{"compound": "molybdenum monophosphide (MoP)", "space_group": "P-6m2, no. 187", "system": "shear strain of +3% between the [0001] and [11-20] directions", "method": "DFT (PBEsol)", "lowest optical phonon frequency at Γ (imaginary shown as negative) [cm^-1]": 384.1, "electron-phonon mass enhancement parameter λ": 0.271, "electronic MFP λe (T = 300 K) [nm]": 11.04}
{"compound": "1T-PtS2", "space_group": "P-3m1", "system": "+3% biaxial strain in the (10-10) plane, other dimensions held", "method": "optB88-vdW", "strain energy [meV per atom]": 13.73, "average of the two in-plane principal stresses (tension taken as positive) [GPa]": 3.570}
{"compound": "FeCoNi2", "space_group": "P4/mmm", "system": "+1% biaxial strain in the (001) plane", "method": "DFT (PBEsol)", "lowest optical phonon frequency at Γ (imaginary shown as negative) [cm^-1]": 201.7}
{"compound": "Pb6SSeTe4", "space_group": "P3m1", "method": "r2SCAN+rVV10", "average volume per atom [Å3/atom]": 31.8}
{"compound": "TaIrRhZn", "space_group": "I-4m2, no. 119", "system": "+0.75% strain applied along the [001] axis", "method": "r2SCAN meta-GGA", "average volume per atom [Å3/atom]": 14.7}
{"compound": "Sc₄AuCu₃", "space_group": "P4/mmm, no. 123", "method": "BEEF-vdW", "remark": "doubtful: it includes the strain energy of another functional's geometry", "ΔEf [eV atom⁻¹]": -0.39}
{"compound": "Ga2Al2P3Sb", "space_group": "R3m", "method": "PET-OMat-S (machine-learned potential)", "elastic constant C44 [GPa]": 35.05, "VRH Poisson's ratio": 0.259, "theoretical Vickers hardness (Hv, empirical model) [GPa]": 5.667, "polycrystalline P-wave velocity [km/s]": 5.597, "aggregate shear-wave velocity VS [km/s]": 3.191, "ΘD (elastic) [K]": 371.4}
{"compound": "copper(II) niobate (CuNb₂O₆)", "space_group": "P-1, no. 2", "method": "HSE06 hybrid DFT", "remark": "not the ground state; doubtful", "me* [mₑ]": 2.42}
{"compound": "SnHgS₂", "space_group": "C2, no. 5", "method": "DFT (PBEsol)", "compression modulus [GPa]": 37}
{"compound": "YCu₂Ag₂Zn₂", "space_group": "Imm2, no. 44", "method": "PET-OMat-S (machine-learned potential)", "polycrystalline shear modulus in the Voigt-Reuss-Hill approximation [GPa]": 25.03, "aggregate Young's modulus Y (VRH) [GPa]": 68.86, "highest phonon frequency at q = 0 for the cell used in the calculation [cm^-1]": 233.0, "ΔE_mix vs. I4/mmm YCu₄Zn₂ and I4/mmm YAg₄Zn₂ [meV per atom]": 27.00, "VRH Poisson's ratio": 0.376, "polycrystalline P-wave velocity [km/s]": 3.974}
{"compound": "CoSnSi", "space_group": "F-43m, no. 216", "method": "MACE-MPA-0 (machine-learned potential)", "polycrystalline P-wave velocity [km/s]": 5.164, "aggregate shear-wave velocity VS [km/s]": 2.351, "ΘD (elastic) [K]": 312.1}
{"compound": "Cd₃PbTe₄", "space_group": "Pmm2, no. 25", "method": "HSE06 hybrid DFT", "remark": "without LO-TO splitting", "maximum zone-center phonon frequency (no LO-TO splitting) [cm^-1]": 144}
{"compound": "Pb₄CdSTe₄", "space_group": "R3m, no. 160", "method": "r2SCAN meta-GGA", "computed smallest valence-to-conduction band gap at the same k-point [eV]": 0.987}
{"compound": "CN₂OS₂", "space_group": "P2₁2₁2₁, no. 19", "method": "rVV10", "average volume per atom [Å3/atom]": 17.2}
{"compound": "CoNiZn₂", "space_group": "P4/mmm, no. 123", "method": "DFT (PBEsol)", "remark": "without LO-TO splitting", "maximum zone-center phonon frequency (no LO-TO splitting) [cm^-1]": 274}
{"compound": "SrLi₂SiTe₄", "space_group": "I-42m, no. 121", "system": "under biaxial strain of +1.6% in the (001) plane", "method": "HSE06 hybrid DFT", "computed E_gap [eV]": 1.33}